{"formula": "N dangling bond back-bonded to two Si with F added, near the interface of Si3N4 with the polar faces of Al0.25Ga0.75N", "case": "Si3N4/Al0.25Ga0.75N interface #2 (N-polar, (000-1)), 4.6 Å on the amorphous Si3N4 side", "xc": "r2SCAN", "remark": "one site in one model; a lower structure may be missing; the passivant doesn't stay bonded at the defect; the defect moves or rebonds away from this site; a nearby site is lower; a lower state of another sort isn't counted; the same calculation in HSE06 missed its lab check", "transition level above valence band of Al0.25Ga0.75N (0/-1) [eV]": 1.23}
{"formula": "N on O's site near the interface of SiO2 on the polar faces of Al0.25Ga0.75N", "case": "2.2 Å into the amorphous SiO2 from interface 1, the metal face, (0001), of Al0.25Ga0.75N against SiO2, at a site bonded to 2 Si", "xc": "HISS", "remark": "one site in one model; includes a wider rearrangement of the stack; the same calculation in HSE06 missed its lab check", "transition level above valence band of Al0.25Ga0.75N (+2/+1) [eV]": 1.22, "transition level above valence band of Al0.25Ga0.75N (0/-1) [eV]": 2.03}
{"formula": "near-interfacial aluminum vacancy in the Al2O3/Al0.25Ga0.75N(0001) system", "case": "d = 6.0 Å from interface 1 into Al0.25Ga0.75N, (0001) Ga-face of Al0.25Ga0.75N abutting Al2O3, NN: 4 N", "xc": "TASK", "remark": "one site in one model; a metastable level in HSE06; a broken-symmetry spin state; the same calculation in HSE06 missed its lab check", "transition level above valence band of Al0.25Ga0.75N (+1/0) [eV]": 0.21}